Relaxed structures from a DFT study of Ga on Si's site at the perfect 60° dislocation in Si (Fd-3m)

They can include metastable forms and reference structures, such as a clean host or a free molecule. Learned potentials proposed many of the starting structures, and made any amorphous part.

The defect in the dipole's cell (GaSi575, charge -1), relaxed in r2SCAN:
576
Lattice="18.2425 -18.9558 -1.0481 21.6862 18.9558 0.6063 0 0 15.3992" pbc="T T T"
Si 23.828 -0.404 -0.183
Si 25.969 0.441 -0.193
Si 17.626 -2.762 -0.062
Si 19.818 -16.203 0.008
Si 22.104 -15.405 0.021
Si 20.048 -6.722 0.049
Si 22.259 -5.926 0.048
Si 15.477 -3.597 0.006
Si 22.104 -3.56 -0.035
Si 24.311 -2.742 -0.016
Si 15.485 -15.425 0.065
Si 15.638 -13.077 0.134
Si 22.27 -13.037 0.07
Si 24.543 -12.275 0.11
Si 17.843 -12.248 0.087
Si 17.89 -9.889 0.105
Si 24.59 -9.882 0.107
Si 20.1 -9.085 0.08
Si 13.499 -6.832 0.144
Si 26.84 -6.659 0.12
Si 15.64 -5.95 0.086
Si 29.062 -3.303 0.127
Si 11.298 -3.178 0.142
Si 13.538 -9.15 0.174
Si 26.842 -9.08 0.166
Si 29.075 -5.747 0.181
Si 11.339 -9.881 0.341
Si 10.893 -0.93 0.33
Ga 31.503 -2.645 0.351
Si 9.126 -6.141 0.481
Si 38.79 -0.427 0.51
Si 32.258 -0.311 0.46
Si 34.504 0.418 0.518
Si 6.911 -6.782 0.603
Si 9.143 -3.856 0.586
Si 34.958 2.742 0.73
Si 4.989 -2.746 0.754
Si 30.796 3.843 0.895
Si 33.023 6.77 0.879
Si 5.434 -0.41 0.967
Si 7.709 0.311 1.037
Si 1.14 0.41 0.972
Si 30.808 6.128 1
Si 8.4 2.62 1.132
Si 28.595 9.868 1.14
Si 29.062 0.904 1.153
Si 28.643 3.152 1.337
Si 10.843 3.291 1.341
Si 10.842 5.745 1.295
Si 26.439 6.816 1.336
Si 13.087 9.065 1.313
Si 26.397 9.135 1.308
Si 24.299 13.068 1.348
Si 17.678 5.91 1.432
Si 24.297 5.934 1.395
Si 13.095 6.638 1.358
Si 19.889 6.708 1.431
Si 19.835 9.072 1.4
Si 15.343 9.869 1.373
Si 22.046 9.877 1.376
Si 22.093 12.237 1.394
Si 15.381 12.265 1.37
Si 17.657 13.024 1.411
Si 24.456 15.419 1.417
Si 15.624 2.725 1.494
Si 22.313 2.745 1.542
Si 17.833 3.545 1.514
Si 24.463 3.581 1.474
Si 17.819 15.395 1.461
Si 20.108 16.186 1.474
Si 13.976 -0.457 1.673
Si 20.542 -0.414 1.726
Si 16.115 0.388 1.662
Si 22.719 0.403 1.733
Si 27.193 -0.301 1.753
Si 18.754 -15.401 1.945
Si 18.755 -3.568 1.879
Si 14.376 -2.808 1.925
Si 20.938 -2.762 1.868
Si 16.518 -16.24 1.968
Si 18.927 -13.04 2.001
Si 21.165 -12.239 1.996
Si 21.218 -9.872 2.005
Si 16.794 -9.097 2.036
Si 23.455 -9.082 2.022
Si 16.737 -6.744 2.011
Si 23.419 -6.702 1.985
Si 18.921 -5.929 1.967
Si 25.651 -5.885 2.02
Si 12.364 -3.906 2.046
Si 25.53 -3.498 1.95
Si 27.764 -2.624 1.987
Si 14.575 -12.26 2.067
Si 14.611 -9.924 2.095
Si 27.975 -9.92 2.109
Si 30.23 -6.609 2.127
Si 12.434 -6.189 2.122
Si 10.235 -9.162 2.305
Si 32.526 -5.878 2.26
Si 32.645 -3.502 2.297
Si 31.193 0.73 2.262
Si 10.229 -6.862 2.366
Si 34.978 -2.769 2.358
Si 35.497 -0.434 2.432
Si 8.124 -2.95 2.546
Si 37.765 0.378 2.456
Si 5.862 -5.962 2.551
Si 5.937 -3.635 2.647
Si 33.954 3.618 2.671
Si 10.846 -0.897 2.775
Si 31.746 2.95 2.772
Si 34.055 5.946 2.775
Si 2.187 -0.398 2.897
Si 4.476 0.405 2.935
Si 8.568 -0.669 2.957
Si 4.951 2.742 2.993
Si 29.716 6.829 2.976
Si 29.696 9.132 3.036
Si 7.298 3.465 3.059
Si 7.419 5.856 3.092
Si 27.551 6.045 3.242
Si 9.709 6.6 3.196
Si 11.962 9.911 3.218
Si 25.307 9.935 3.226
Si 12.151 2.625 3.321
Si 14.287 5.878 3.304
Si 16.522 6.691 3.344
Si 23.192 6.726 3.318
Si 16.48 9.071 3.307
Si 23.135 9.081 3.294
Si 18.719 9.86 3.325
Si 18.768 12.229 3.333
Si 25.342 12.262 3.258
Si 21.01 13.029 3.33
Si 25.562 2.793 3.417
Si 14.398 3.495 3.383
Si 21.178 3.556 3.447
Si 27.65 3.719 3.368
Si 21.008 5.915 3.362
Si 21.186 15.39 3.387
Si 23.43 16.219 3.37
Si 12.69 0.306 3.501
Si 18.995 2.746 3.461
Si 17.223 -0.424 3.63
Si 19.387 0.399 3.622
Si 23.929 -0.392 3.682
Si 26.098 0.484 3.679
Si 22.102 -3.555 3.818
Si 17.634 -2.767 3.795
Si 24.313 -2.743 3.84
Si 19.82 -16.198 3.859
Si 15.463 -15.433 3.901
Si 22.102 -15.395 3.87
Si 22.271 -13.029 3.919
Si 17.838 -12.253 3.935
Si 20.099 -9.086 3.929
Si 20.049 -6.721 3.896
Si 15.639 -5.956 3.941
Si 22.261 -5.923 3.896
Si 15.487 -3.602 3.851
Si 11.22 -2.997 3.855
Si 15.628 -13.079 3.972
Si 24.544 -12.266 3.957
Si 17.887 -9.892 3.954
Si 24.593 -9.874 3.955
Si 26.849 -9.074 4.014
Si 13.511 -6.871 4.049
Si 26.84 -6.648 3.967
Si 29.092 -5.759 4.026
Si 29.084 -3.31 3.968
Si 13.542 -9.182 4.053
Si 11.336 -9.903 4.198
Si 31.521 -2.651 4.192
Si 32.061 -0.307 4.2
Si 9.135 -6.096 4.318
Si 34.403 0.407 4.323
Si 6.921 -6.755 4.444
Si 9.136 -3.797 4.41
Si 38.805 -0.432 4.365
Si 5.014 -2.747 4.62
Si 34.921 2.733 4.56
Si 33.014 6.745 4.738
Si 1.132 0.417 4.817
Si 30.801 3.796 4.777
Si 5.535 -0.422 4.857
Si 30.798 6.092 4.868
Si 7.879 0.29 4.974
Si 8.433 2.626 4.992
Si 28.598 9.892 4.984
Si 10.848 5.748 5.149
Si 26.426 6.856 5.131
Si 26.393 9.167 5.127
Si 10.857 3.298 5.199
Si 24.298 5.94 5.239
Si 13.098 6.638 5.21
Si 13.089 9.062 5.163
Si 15.349 9.85 5.231
Si 22.047 9.877 5.227
Si 15.393 12.237 5.225
Si 22.095 12.238 5.246
Si 24.306 13.064 5.209
Si 15.613 2.725 5.341
Si 28.718 2.984 5.325
Si 24.451 3.585 5.328
Si 17.675 5.906 5.283
Si 19.888 6.705 5.284
Si 19.835 9.07 5.251
Si 17.664 13.015 5.263
Si 17.842 15.383 5.311
Si 24.472 15.419 5.28
Si 20.121 16.182 5.327
Si 22.304 2.751 5.385
Si 17.829 3.538 5.365
Si 13.844 -0.502 5.496
Si 16.011 0.376 5.497
Si 22.717 0.408 5.549
Si 20.553 -0.415 5.557
Si 18.757 -3.572 5.734
Si 20.939 -2.763 5.72
Si 27.251 -0.321 5.677
Si 16.503 -16.235 5.811
Si 18.747 -15.404 5.794
Si 21.163 -12.242 5.847
Si 23.416 -6.705 5.835
Si 18.928 -5.931 5.818
Si 12.291 -3.738 5.809
Si 25.541 -3.507 5.794
Si 14.377 -2.811 5.763
Si 18.923 -13.043 5.851
Si 14.591 -12.277 5.923
Si 21.216 -9.873 5.856
Si 16.799 -9.097 5.887
Si 23.455 -9.085 5.872
Si 16.745 -6.742 5.862
Si 12.385 -6.063 5.938
Si 25.651 -5.89 5.873
Si 27.792 -2.642 5.85
Si 14.627 -9.951 5.955
Si 27.976 -9.915 5.959
Si 30.23 -6.61 5.98
Si 10.238 -9.143 6.145
Si 32.52 -5.87 6.087
Si 32.635 -3.475 6.127
Si 10.219 -6.841 6.205
Si 34.986 -2.758 6.187
Si 35.46 -0.42 6.246
Si 31.375 0.654 6.219
Si 37.748 0.383 6.285
Si 5.88 -5.956 6.406
Si 8.186 -2.949 6.419
Si 29.096 0.883 6.405
Si 5.982 -3.626 6.51
Si 33.998 3.622 6.534
Si 31.811 2.937 6.635
Si 34.071 5.949 6.63
Si 2.169 -0.394 6.728
Si 4.438 0.417 6.746
Si 4.951 2.748 6.835
Si 29.705 6.855 6.818
Si 8.77 -0.725 6.915
Si 7.299 3.48 6.899
Si 7.419 5.867 6.937
Si 29.698 9.154 6.878
Si 9.709 6.607 7.045
Si 27.574 3.891 7.135
Si 27.501 6.174 7.059
Si 23.142 9.083 7.144
Si 11.965 9.909 7.068
Si 25.325 9.911 7.085
Si 25.361 12.248 7.114
Si 12.153 2.593 7.18
Si 14.394 3.483 7.237
Si 14.284 5.868 7.157
Si 21.016 5.913 7.213
Si 16.52 6.68 7.198
Si 23.2 6.729 7.169
Si 16.482 9.057 7.161
Si 18.718 9.854 7.176
Si 18.769 12.223 7.185
Si 21.009 13.024 7.181
Si 21.186 15.385 7.238
Si 23.421 16.224 7.215
Si 18.999 2.744 7.31
Si 25.562 2.791 7.255
Si 21.183 3.552 7.3
Si 17.221 -0.42 7.445
Si 12.753 0.279 7.425
Si 23.825 -0.403 7.517
Si 19.398 0.397 7.452
Si 25.965 0.441 7.506
Si 17.623 -2.762 7.638
Si 19.82 -16.202 7.708
Si 22.106 -15.403 7.72
Si 20.048 -6.723 7.749
Si 22.259 -5.926 7.747
Si 15.475 -3.598 7.706
Si 22.106 -3.56 7.664
Si 24.315 -2.741 7.683
Si 15.478 -15.434 7.765
Si 15.634 -13.083 7.833
Si 22.273 -13.034 7.769
Si 17.84 -12.252 7.787
Si 24.547 -12.27 7.81
Si 17.888 -9.892 7.805
Si 24.594 -9.875 7.807
Si 20.099 -9.086 7.78
Si 13.498 -6.833 7.844
Si 26.844 -6.646 7.82
Si 15.639 -5.95 7.785
Si 29.096 -3.303 7.837
Si 11.298 -3.178 7.841
Si 13.538 -9.151 7.873
Si 26.851 -9.073 7.866
Si 29.098 -5.757 7.884
Si 11.338 -9.88 8.041
Si 31.541 -2.636 8.049
Si 10.893 -0.93 8.03
Si 32.226 -0.323 8.146
Si 9.126 -6.14 8.181
Si 38.793 -0.426 8.21
Si 34.503 0.395 8.216
Si 6.91 -6.779 8.303
Si 9.143 -3.855 8.286
Si 34.945 2.732 8.428
Si 4.993 -2.745 8.454
Si 30.794 3.843 8.595
Si 33.023 6.77 8.579
Si 5.436 -0.41 8.667
Si 7.71 0.311 8.736
Si 1.144 0.411 8.672
Si 30.807 6.129 8.701
Si 8.401 2.62 8.832
Si 28.593 9.873 8.84
Si 29.049 0.915 8.852
Si 28.64 3.163 9.039
Si 10.843 3.29 9.04
Si 10.842 5.744 8.995
Si 26.437 6.818 9.037
Si 13.087 9.061 9.013
Si 26.396 9.136 9.007
Si 24.302 13.067 9.047
Si 17.68 5.904 9.132
Si 24.296 5.934 9.095
Si 13.096 6.635 9.058
Si 19.89 6.706 9.131
Si 19.837 9.069 9.1
Si 15.345 9.859 9.073
Si 22.048 9.875 9.075
Si 22.096 12.235 9.094
Si 15.388 12.255 9.07
Si 17.664 13.019 9.111
Si 24.461 15.419 9.116
Si 15.624 2.724 9.194
Si 22.312 2.745 9.241
Si 17.834 3.54 9.214
Si 24.462 3.581 9.175
Si 17.83 15.389 9.161
Si 20.118 16.186 9.174
Si 13.976 -0.458 9.373
Si 20.541 -0.414 9.425
Si 16.115 0.387 9.362
Si 22.718 0.403 9.434
Si 27.187 -0.295 9.455
Si 18.754 -15.401 9.644
Si 18.753 -3.569 9.577
Si 25.544 -3.496 9.641
Si 14.375 -2.808 9.626
Si 20.936 -2.763 9.565
Si 16.518 -16.239 9.668
Si 18.927 -13.04 9.701
Si 21.166 -12.239 9.695
Si 21.219 -9.871 9.705
Si 16.793 -9.099 9.735
Si 23.457 -9.08 9.721
Si 16.736 -6.745 9.71
Si 23.42 -6.7 9.684
Si 18.92 -5.93 9.666
Si 25.655 -5.883 9.722
Si 12.363 -3.907 9.746
Si 27.788 -2.61 9.702
Si 14.573 -12.263 9.767
Si 14.609 -9.926 9.794
Si 27.975 -9.92 9.81
Si 30.229 -6.617 9.836
Si 12.434 -6.189 9.821
Si 32.521 -5.88 9.943
Si 10.234 -9.161 10.004
Si 32.634 -3.491 9.976
Si 34.987 -2.764 10.048
Si 31.171 0.711 9.974
Si 10.228 -6.861 10.065
Si 35.497 -0.431 10.138
Si 8.125 -2.95 10.246
Si 37.767 0.379 10.154
Si 5.863 -5.961 10.252
Si 5.938 -3.635 10.348
Si 33.954 3.614 10.371
Si 10.846 -0.897 10.475
Si 31.749 2.939 10.462
Si 34.053 5.944 10.474
Si 2.189 -0.398 10.596
Si 4.478 0.405 10.635
Si 8.568 -0.668 10.657
Si 4.952 2.743 10.693
Si 29.712 6.835 10.673
Si 29.694 9.136 10.734
Si 7.299 3.465 10.758
Si 7.42 5.857 10.792
Si 27.55 6.047 10.942
Si 9.709 6.6 10.896
Si 11.964 9.904 10.92
Si 25.307 9.936 10.927
Si 12.151 2.624 11.021
Si 14.287 5.876 11.005
Si 16.524 6.685 11.041
Si 23.192 6.726 11.019
Si 16.484 9.063 11.004
Si 23.136 9.081 10.994
Si 18.721 9.857 11.024
Si 18.772 12.226 11.034
Si 25.343 12.262 10.959
Si 21.013 13.027 11.029
Si 25.561 2.793 11.117
Si 14.398 3.494 11.083
Si 21.178 3.555 11.147
Si 27.649 3.722 11.073
Si 21.008 5.914 11.063
Si 21.194 15.388 11.085
Si 23.436 16.219 11.068
Si 12.691 0.306 11.201
Si 18.996 2.744 11.161
Si 17.223 -0.424 11.329
Si 19.387 0.398 11.322
Si 23.929 -0.392 11.382
Si 26.099 0.485 11.387
Si 22.103 -3.555 11.509
Si 17.634 -2.768 11.494
Si 24.314 -2.742 11.532
Si 19.82 -16.198 11.558
Si 15.462 -15.434 11.601
Si 22.102 -15.395 11.569
Si 22.271 -13.03 11.618
Si 17.838 -12.253 11.634
Si 20.099 -9.086 11.628
Si 20.048 -6.721 11.595
Si 15.639 -5.957 11.64
Si 22.261 -5.923 11.595
Si 15.487 -3.602 11.55
Si 11.22 -2.998 11.556
Si 15.628 -13.079 11.671
Si 24.544 -12.267 11.657
Si 17.887 -9.892 11.653
Si 24.593 -9.874 11.655
Si 26.848 -9.074 11.715
Si 13.511 -6.872 11.748
Si 26.84 -6.649 11.67
Si 29.09 -5.76 11.732
Si 29.081 -3.309 11.687
Si 13.542 -9.182 11.752
Si 11.335 -9.904 11.896
Si 31.519 -2.65 11.885
Si 32.056 -0.306 11.919
Si 9.135 -6.096 12.018
Si 34.401 0.406 12.029
Si 6.921 -6.755 12.145
Si 9.136 -3.797 12.11
Si 38.805 -0.432 12.065
Si 5.014 -2.747 12.321
Si 34.92 2.733 12.262
Si 33.012 6.744 12.436
Si 1.132 0.417 12.515
Si 30.798 3.795 12.466
Si 5.535 -0.422 12.557
Si 30.796 6.091 12.559
Si 7.879 0.29 12.674
Si 8.433 2.626 12.692
Si 28.598 9.893 12.684
Si 10.848 5.748 12.849
Si 26.426 6.856 12.832
Si 26.393 9.167 12.828
Si 10.857 3.298 12.899
Si 24.298 5.94 12.939
Si 13.098 6.637 12.909
Si 13.088 9.062 12.865
Si 15.348 9.852 12.918
Si 22.048 9.877 12.927
Si 15.392 12.239 12.92
Si 22.095 12.238 12.947
Si 24.306 13.064 12.909
Si 15.613 2.724 13.042
Si 28.72 2.975 13.025
Si 24.452 3.585 13.029
Si 17.675 5.906 12.984
Si 19.888 6.705 12.984
Si 19.835 9.07 12.952
Si 17.664 13.015 12.96
Si 17.842 15.384 13.012
Si 24.472 15.418 12.981
Si 20.122 16.182 13.017
Si 22.305 2.751 13.085
Si 17.829 3.539 13.065
Si 13.845 -0.503 13.196
Si 16.011 0.376 13.197
Si 20.554 -0.416 13.257
Si 22.718 0.408 13.25
Si 18.76 -3.572 13.432
Si 20.942 -2.763 13.417
Si 27.254 -0.328 13.38
Si 16.503 -16.236 13.511
Si 18.746 -15.405 13.493
Si 21.162 -12.243 13.546
Si 23.414 -6.707 13.534
Si 18.929 -5.93 13.517
Si 12.292 -3.738 13.509
Si 25.526 -3.509 13.484
Si 14.378 -2.811 13.463
Si 18.922 -13.044 13.55
Si 14.592 -12.274 13.622
Si 21.215 -9.874 13.555
Si 16.799 -9.095 13.586
Si 23.453 -9.087 13.572
Si 16.746 -6.741 13.561
Si 12.386 -6.063 13.638
Si 25.647 -5.893 13.574
Si 27.764 -2.653 13.562
Si 14.628 -9.949 13.654
Si 27.976 -9.915 13.66
Si 30.23 -6.604 13.688
Si 10.238 -9.144 13.845
Si 32.526 -5.865 13.772
Si 32.642 -3.487 13.806
Si 10.22 -6.842 13.905
Si 34.976 -2.763 13.877
Si 31.39 0.667 13.942
Si 35.457 -0.423 13.953
Si 37.744 0.381 13.983
Si 5.88 -5.957 14.107
Si 8.185 -2.95 14.119
Si 29.107 0.873 14.106
Si 5.981 -3.627 14.211
Si 34 3.626 14.236
Si 31.81 2.949 14.325
Si 34.072 5.951 14.329
Si 2.167 -0.394 14.427
Si 4.436 0.417 14.445
Si 4.95 2.748 14.534
Si 29.706 6.851 14.515
Si 8.769 -0.726 14.615
Si 7.298 3.48 14.599
Si 7.418 5.866 14.637
Si 29.699 9.15 14.576
Si 9.708 6.607 14.744
Si 27.578 3.886 14.834
Si 27.503 6.17 14.759
Si 23.141 9.083 14.845
Si 11.963 9.915 14.769
Si 25.325 9.911 14.786
Si 25.36 12.248 14.814
Si 12.153 2.594 14.88
Si 14.394 3.485 14.936
Si 14.283 5.87 14.857
Si 21.016 5.913 14.913
Si 16.518 6.687 14.895
Si 23.2 6.729 14.869
Si 16.478 9.067 14.858
Si 18.716 9.858 14.875
Si 18.766 12.226 14.886
Si 21.005 13.026 14.88
Si 21.179 15.387 14.937
Si 23.416 16.224 14.913
Si 18.999 2.745 15.011
Si 25.564 2.79 14.954
Si 21.183 3.553 15
Si 17.222 -0.419 15.145
Si 12.753 0.279 15.125
Si 19.399 0.398 15.152
